Computed values

Compound  Case  Method  Remark  Result
OH-terminated amorphous SiO2 (4.1 OH nm⁻²)  (cyclopentadienyl)tris(dimethylamido)hafnium adsorbed on a full inhibitor layer of butyltrihydroxysilane (bound by Si(nBu)(OH)3 + H* → SiC4H11O2* + H2O; 2.8 per nm²), 1.45 nm² periodic slab, gas held at 10 Pa  transition-state theory on HSE06-D3(BJ)//r2SCAN+rVV10  not checked against measurements; one patch of a glass that a learned potential made; the slab has a lower form; with estimated vibrations  common logarithm of the fraction of sites occupied by the intact molecule at equilibrium at 250 °C, disregarding reactions -6.5
Ru(0001), with a quarter layer of O in hcp hollows (2×2)  tricarbonyl(trimethylenemethane)ruthenium adsorbed, 1.01 nm² cell, gas at 10 Pa  transition-state theory on optB88-vdW//r2SCAN+rVV10  not checked against measurements  common logarithm of the fraction of sites occupied by the intact molecule at equilibrium at 250 °C, disregarding reactions 0.0
W(110) (clean surface)  tetrakis(tert-butoxo)hafnium adsorbed on a full inhibitor layer of acetic acid (bound by AcOH → C2H3O2* + ½ H2; 7.4 per nm²), less one molecule per cell,, 1.48 nm² periodic slab, gas held at 10 Pa  transition-state theory on r2SCAN+rVV10  not checked against measurements; with estimated vibrations  common logarithm of the fraction of sites occupied by the intact molecule at equilibrium at 250 °C, disregarding reactions -11.7
native copper oxide modeled as Cu2O(100) with 5.6 bridging OH nm⁻²  tetrakis(dimethylamido)hafnium adsorbed on a full inhibitor layer of acetic acid (bound by AcOH + OH* → C2H3O2* + H2O; 5.6 per nm²), 1.43 nm² periodic slab, gas held at 10 Pa  transition-state theory on HSE06-D3(BJ)//r2SCAN+rVV10  not checked against measurements; with estimated vibrations  common logarithm of the fraction of sites occupied by the intact molecule at equilibrium at 250 °C, disregarding reactions -17.0
clean (100) surface of TiN  MoOCl4 adsorbed on a full inhibitor layer of acetylacetone (enol) (bound by Hacac → C5H7O2* + ½ H2; 3.4 per nm²), less one molecule per cell,, 1.78 nm² periodic slab, gas held at 10 Pa  transition-state theory on r2SCAN+rVV10  not checked against measurements; its electronic state is in doubt; with estimated vibrations  common logarithm of the fraction of sites occupied by the intact molecule at equilibrium at 400 °C, disregarding reactions 0.0
OH-terminated amorphous Al2O3 (7.2 OH nm⁻²)  H2O adsorbed on a full inhibitor layer of (dimethylamino)trimethylsilane (bound by SiMe3(NMe2) + H* → SiC3H9* + C2H7N; 2.7 per nm²), 1.11 nm² periodic slab, gas held at 10 Pa  transition-state theory on r2SCAN+rVV10  this method missed its lab check on layers' densities and losses; one patch of a glass that a learned potential made; the slab has a lower form  common logarithm of the fraction of sites occupied by the intact molecule at equilibrium at 250 °C, disregarding reactions -4.2
hydroxylated monoclinic ZrO2(-111) with 4.5 bridging OH nm⁻²  MoCl5 adsorbed on a full inhibitor layer of acetic acid (bound by AcOH + OH* → C2H3O2* + H2O; 4.5 per nm²), less one molecule per cell,, 1.33 nm² periodic slab, gas held at 10 Pa  transition-state theory on r2SCAN+rVV10  not checked against measurements; with estimated vibrations  common logarithm of the fraction of sites occupied by the intact molecule at equilibrium at 400 °C, disregarding reactions -7.2
amorphous Si3N4 with 4.3 NH2 and 4.3 NH per nm²  TaCl5 adsorbed, 1.16 nm² cell, gas at 10 Pa  transition-state theory on r2SCAN+rVV10  not checked against measurements; includes a surface proton's move; one patch of a glass that a learned potential made; the slab has a lower form  common logarithm of the fraction of sites occupied by the intact molecule at equilibrium at 250 °C, disregarding reactions 0.0
bare WC(0001), ending in W  MoOCl4 adsorbed, 0.88 nm² periodic slab, gas held at 10 Pa  transition-state theory on r2SCAN+rVV10  not checked against measurements  common logarithm of the fraction of sites occupied by the intact molecule at equilibrium at 250 °C, disregarding reactions 0.0
Cu(111) (clean surface)  methoxo(methyl)bis(methylcyclopentadienyl)hafnium adsorbed on a full inhibitor layer of 3-hexyne (bound by hexyne → C6H9* + ½ H2; 2.7 per nm²), 1.48 nm² periodic slab, gas held at 10 Pa  transition-state theory on optB88-vdW//r2SCAN+rVV10  not checked against measurements; with estimated vibrations  common logarithm of the fraction of sites occupied by the intact molecule at equilibrium at 250 °C, disregarding reactions -7.0
bare Mo(110)  bis(tert-butylimido)bis(dimethylamido)molybdenum adsorbed, 1.54 nm² cell, gas at 10 Pa  transition-state theory on r2SCAN+rVV10  -  common logarithm of the fraction of sites occupied by the intact molecule at equilibrium at 250 °C, disregarding reactions 0.0
bare Si(100) slab with buckled Si–Si dimers in p(2×2) periodicity  AsH3 adsorbed, 1.18 nm² periodic slab, gas held at 10 Pa  transition-state theory on optB88-vdW//r2SCAN+rVV10  not checked against measurements  common logarithm of the fraction of sites occupied by the intact molecule at equilibrium at 250 °C, disregarding reactions -3.8
OH-terminated amorphous TiO2 (4.1 OH nm⁻²)  tricarbonyl(trimethylenemethane)ruthenium adsorbed on a full inhibitor layer of acetic acid (bound by AcOH + OH* → C2H3O2* + H2O; 4.1 per nm²), less one molecule per cell,, 1.46 nm² periodic slab, gas held at 10 Pa  transition-state theory on HSE06-D3(BJ)//r2SCAN+rVV10  not checked against measurements; one patch of a glass that a learned potential made; with estimated vibrations  common logarithm of the fraction of sites occupied by the intact molecule at equilibrium at 250 °C, disregarding reactions -5.6
OH-terminated amorphous HfO2 (6.7 OH nm⁻²)  (cyclopentadienyl)tris(dimethylamido)hafnium adsorbed on a full inhibitor layer of butanethiol (bound by BuSH + OH* → C4H9S* + H2O; 3.3 per nm²), less one molecule per cell,, 1.19 nm² periodic slab, gas held at 10 Pa  transition-state theory on ωB97M-V//r2SCAN+rVV10  not checked against measurements; one patch of a glass that a learned potential made; with estimated vibrations  common logarithm of the fraction of sites occupied by the intact molecule at equilibrium at 250 °C, disregarding reactions -7.4